DFT results

Q: What does rev-vdW-DF2//r²SCAN+rVV10 give for the etch step HF(g) → F (on 1 Hf) + H (on 1 O) (HF splitting its H-F bond, starting over Hf and O) on OH-terminated a-HfO2, 6.7 OH/nm² (1.19 nm² supercell) (remark: not checked against measurements; one patch of a glass that a learned potential made; other bonds change too)?
A: The reaction energy of the same dissociation from separated reactants to the lowest-energy product found (bonding may differ from the equation) is -1.00 eV.

Q: What does HSE06-D3(BJ)//r²SCAN+rVV10 give for the etch step *TiF + HF(g) → *TiF-F + H (on 1 OH) (HF splitting its H-F bond; once the site has reacted with 1 HF) on pristine anatase TiO2(001) (1.28 nm² supercell) (remark: not checked against measurements; other bonds change too)?
A: The reaction energy of the same dissociation from separated reactants to the lowest-energy product found (bonding may differ from the equation) is -0.76 eV.

Q: What does r²SCAN+rVV10 give for the etch step *PH + HI(g) → I (on 1 P) + *PH-H (HI splitting its H-I bond) on InP(100)-(2×2), ending in P dimers with one H each (1.39 nm² supercell) (remark: not checked against measurements; other bonds change too)?
A: The reaction energy of the same dissociation from separated reactants to the lowest-energy product found (bonding may differ from the equation) is -1.34 eV.

Task: estimate the ωB97M-V//r²SCAN+rVV10 result for the etch step HF(g) → HF (on 1 Ni) (HF splitting its H-F bond, starting over Ni and O) on bare NiO(100) (1.38 nm² cell) (remark: not checked against measurements; no Hubbard U).
Answer: reaction energy of the same dissociation from separated reactants to the lowest-energy product found (bonding may differ from the equation) -0.64 eV